Computed values

According to HSE06//r2SCAN+rVV10, Ge(111), with one H on each top Ge atom, after replacing 7.2 H per nm² by I (1.25 nm² cell) (remark: r2SCAN+rVV10 missed its lab check on level shifts) has a highest occupied level of the slab (relative to vacuum) of -5.18 eV and a lowest unoccupied level of the slab (relative to vacuum) of -4.32 eV. According to r2SCAN+rVV10, the reaction N-H* + InMe3 → N-InMe2* + CH4 (first ligand exchange) on NH2-covered α-cristobalite SiO2(101) (coverage 4.9 nm⁻²) (1.63 nm² cell) (remark: the surface is metastable, as it has a lower form) has a highest occupied level of the slab (after the step, with any gaseous product gone, relative to vacuum) of -5.42 eV, a lowest unoccupied level of the slab (after the step, with any gaseous product gone, relative to vacuum) of -0.88 eV and a change in the cell's outward dipole (after the step, with any gaseous product gone, from the surface before the step) of -0.25 e Å. At the r2SCAN+rVV10 level, the etch step Cl2(g) → Cl (on a further H) + Cl (on the site's own Si and its neighbour Si), with the surface's Si-Si (the named bond) and Si-H parted, which frees HCl (the first reaction of Cl2 near the Si-Si chain bond of (*Si)(*SiH)SiCl2; once the site has reacted with 1 HCl) on Si(110), with one H on each top Si atom (1.25 nm² cell) (remark: its k-points omit Γ, so the gap may be too wide) shows a highest occupied level of the slab (before the step, relative to vacuum) of -5.55 eV and a lowest unoccupied level of the slab (before the step, relative to vacuum) of -3.52 eV. At the r2SCAN+rVV10 level, the etch step (*Si)SiF3 → *SiF + SiF2(g) (SiF2 leaving; once the site has reacted with 2 F2) on Si0.5Ge0.5(100)-(2×1):F (one F per dimer atom) (at the Si that starts bonded to F at 1.56, F at 1.58, F at 1.59 and Si at 2.34 Å, whose 1.59 Å bond breaks, whose 2.34 Å bond breaks, 1.22 nm² cell) (remark: its k-points omit Γ, so the gap may be too wide; may include the relief of strain in an etched pit; one random arrangement of the alloy) shows a highest occupied level of the slab (after the step, with any gaseous product gone, relative to vacuum) of -7.16 eV and a lowest unoccupied level of the slab (after the step, with any gaseous product gone, relative to vacuum) of -5.52 eV. According to HSE06-D3(BJ)//r2SCAN+rVV10, monoclinic HfO2(-111) hydroxylated to 2.3 OH/nm² at terminal sites and 2.3 OH/nm² at bridging sites (1.31 nm² cell) has a highest occupied level of the slab (relative to vacuum) of -7.74 eV and a lowest unoccupied level of the slab (relative to vacuum) of -1.76 eV. According to r2SCAN+rVV10, the etch step (*N)3Si(NH2) + H2O(g) → (*N)2Si(NH2)(OH) + *NH (H2O breaking the Si-N back bond) on amorphous Si3N4 slab bearing 4.3 NH2 and 4.3 NH per square nanometer of surface (at the Si that starts bonded to N at 1.72, N at 1.75, N at 1.77 and N at 1.77 Å, whose 1.77 Å bond breaks, 1.16 nm² cell) (remark: one patch of a glass that a learned potential made; one site of one small amorphous model; the surface is metastable, as it has a lower form) has a highest occupied level of the slab (before the step, relative to vacuum) of -4.52 eV and a lowest unoccupied level of the slab (before the step, relative to vacuum) of -0.78 eV. According to HSE06//r2SCAN+rVV10, hydroxylated α-Al2O3(0001), with 15.3 bridging OH per nm², after adsorbing 0.7 HCl per nm² (1.37 nm² cell) has a highest occupied level of the slab (relative to vacuum) of -7.27 eV and a lowest unoccupied level of the slab (relative to vacuum) of -1.24 eV.